Calculated properties

formula & symmetry & case & functional & remark & result & experiment \\
\hline
TiRuV$_2$N$_4$ & P3m1, trigonal & - & PET-OMat-S (machine-learned potential) & - & arithmetic mean of the Voigt and Reuss shear moduli 47.46 GPa; Young's modulus (Voigt–Reuss–Hill average) 133.5 GPa; c$_{11}$ 308.2 GPa; c$_{12}$ 247.0 GPa; c$_{13}$ 153.1 GPa; c$_{33}$ 411.4 GPa & - \\
MoWSe$_2$Te$_2$ & P3m1, trigonal & - & rVV10 & - & frequency of the lowest Γ-point optical mode (negative values denote imaginary frequencies) 21.70 1/cm & - \\
ScLaPt$_2$Al$_2$ & P$\bar{3}$m1, trigonal & pressure: 12 GPa & vdW-DF3-opt1 & - & average DOS within approximately ±0.2 eV of the Fermi level 0.523 states/eV per atom & - \\
TaVNbRu & P4mm, tetragonal & - & PBEsol & without LO-TO splitting & ω$_{max}$(Γ) 279 1/cm & - \\
HfTiSi & I4/mmm, tetragonal & - & r2SCAN+SOC & - & average DOS within approximately ±0.2 eV of the Fermi level 0.827 states/eV per atom; E − E(P$\bar{6}$2m) 39.84 meV atom⁻¹ & - \\
Li$_2$BaBiP & I4mm, tetragonal & - & optB86b-vdW & doubtful: it includes the strain energy of another functional's geometry & formation energy -0.76 eV atom⁻¹ & - \\
K2Na2TiTe4 & C222 & - & MACE-MPA-0+D3(BJ) (machine-learned potential) & without LO-TO splitting & ω$_{max}$(Γ) 293 1/cm & - \\
MgZnHg$_4$Se$_4$Te$_2$ & Cm, monoclinic & - & SevenNet-l3i5 (machine-learned potential) & - & arithmetic mean of the Voigt and Reuss shear moduli 12.34 GPa; Young's modulus (Voigt–Reuss–Hill average) 33.45 GPa; highest phonon frequency at q = 0 for the cell used in the calculation 245.0 1/cm; E$_{mix}$ (ref. MgZn$_5$Se$_4$Te$_2$ and MgHg$_5$Se$_4$Te$_2$, both P31m) -0.179 meV atom⁻¹; ν$_{VRH}$ 0.356; longitudinal sound velocity v$_l$ (polycrystalline) 2.905 km s⁻¹ & - \\
NiAlPSe & R3m & - & LDA & - & average DOS within approximately ±0.2 eV of the Fermi level 0.750 states/eV per atom; Fermi velocity averaged over the Fermi surface 4.168 10⁵ m/s & - \\
FeAlGe & P4/nmm, tetragonal & shear strain of +2.25% between the [110] and [001] directions & HSE06 & - & average DOS within approximately ±0.2 eV of the Fermi level 0.307 states/eV per atom; energy relative to the unstrained structure 1.538 meV atom⁻¹; shear stress 1.556 GPa & - \\
Ca$_5$MgLa$_4$ & P2/m, monoclinic & - & HSE06 & - & formation energy 0.02 eV atom⁻¹ & - \\
Se$_5$S$_3$ & P1, triclinic & pressure: 4 GPa & HSE06+D3 & - & longest center-to-vertex distance in the S coordination polyhedron 2.271 Å; relative volume variation -22.72 % & - \\
CsRbTe & F-43m & - & PBEsol & - & frequency of the lowest Γ-point optical mode (negative values denote imaginary frequencies) 62.04 1/cm; ⟨ε$_∞$⟩ 3.589; polarization-averaged long-wavelength refractive index 1.894; optical birefringence (extraordinary minus ordinary) 0.000 & - \\
ilmenite-type NaNbO$_3$ & R$\bar{3}$, rhombohedral & +2% biaxial strain parallel to (0001), zero out-of-plane strain & PBEsol & - & energy relative to the unstrained structure 9.389 meV atom⁻¹; mean in-plane stress σ$_∥$ (positive = tensile) 5.629 GPa & - \\
InAlBAs3 & Cm, #8 & - & PET-MAD-S 1.6 (machine-learned potential) & - & arithmetic mean of the Voigt and Reuss shear moduli 46.52 GPa; Young's modulus (Voigt–Reuss–Hill average) 116.0 GPa; ν$_{VRH}$ 0.246; H$_V$ (empirical estimate) 7.024 GPa; longitudinal sound velocity v$_l$ (polycrystalline) 5.268 km s⁻¹; v$_t$ (polycrystal) 3.057 km s⁻¹ & - \\
LiZnP & F$\bar{4}$3m, cubic & - & GW (G₀W₀@PBE) & - & calculated band gap 1.78 eV & band gap = 2.04 eV (direct) \\